First-principles data

| Compound | Space group | Theory | Remark | Formation energy [eV/atom] | measured |
|---|---|---|---|---|---|
| monoclinic HgZn$_3$S$_4$ | Cm | DFT (PBE) | - | -0.60 | - |
| monoclinic HfTiS$_4$ | Pc | DFT (PBE) | - | -1.29 | - |
| rhombohedral CoNi$_2$Cu$_2$ | R3m | DFT (PBE) | - | 0.03 | - |
| trigonal Sn$_3$Ge$_2$C | P3m1 | DFT (PBE) | - | 0.42 | - |
| Mo3Mn3IrPd | Pm | DFT (LDA) | - | 0.00 | - |
| KScZr2O6 | Amm2 | DFT (PBEsol) | doubtful: it includes the strain energy of another functional's geometry | -3.11 | - |
| Co2MoVP4 | P-6m2 | MACE-MPA-0 (machine-learned potential) | - | -0.63 | - |
| rhombohedral ScTe$_2$Sb$_3$Se | R3m | PBE+D3(BJ) | - | -0.25 | - |
| monoclinic GaAsP$_2$Se$_6$ | P2$_1$ | SCAN | doubtful: it includes the strain energy of another functional's geometry | -0.08 | - |
| rhombohedral PbSnAs$_2$ | R3m | DFT (PBE) | doubtful: it includes the strain energy of another functional's geometry | 0.02 | - |
| cubic ZnSO$_4$ | F-43m | WC | - | -1.23 | ZnSO4 (orthorhombic, Pnma): formation enthalpy -978.2 kJ/mol, or -1.69 eV/atom (298 K) |
| trigonal Zn$_6$S$_5$Se | P3m1 | WC | doubtful: it includes the strain energy of another functional's geometry | -0.80 | - |
| tetragonal GeSnO$_2$ | P4mm | DFT (PBEsol) | doubtful: it includes the strain energy of another functional's geometry | -1.23 | - |
| monoclinic CoAuSn$_4$ | C2/m | rev-vdW-DF2 | - | 0.04 | - |
| cubic ZrCu$_2$Cd | Fm-3m | DFT (PBEsol) | - | -0.20 | - |
| trigonal GeSc$_3$SbS$_7$ | P3m1 | vdW-DF-cx | doubtful: it includes the strain energy of another functional's geometry | -1.48 | - |
| HfZrO4 | R-3m | DFT (r2SCAN) | doubtful: it includes the strain energy of another functional's geometry | -3.80 | - |
| rhombohedral CuZnSn$_2$O$_6$ | R3 | DFT (r2SCAN) | doubtful: it includes the strain energy of another functional's geometry | -1.56 | - |
| tetragonal Mn$_4$GeP$_8$ | I4$_1$/a | DFT (PBE) | - | -0.11 | - |
| TaRuNiCo | Pmmm | DFT (r2SCAN) | doubtful: it includes the strain energy of another functional's geometry | -0.24 | - |
| SrSnO3 | Cmcm | PBEsol+D3(BJ) | - | -2.39 | - |
| monoclinic ZrTa$_4$C$_5$ | C2/m | PET-OMat-S (machine-learned potential) | - | -0.72 | - |
| tetragonal Sr$_2$Mn$_2$ZnAs$_3$ | I4mm | DFT (r2SCAN) | not the ground state; doubtful: it includes the strain energy of another functional's geometry | -0.46 | - |
| LiPdIn2 | Fm-3m | DFT (LDA) | - | -0.53 | - |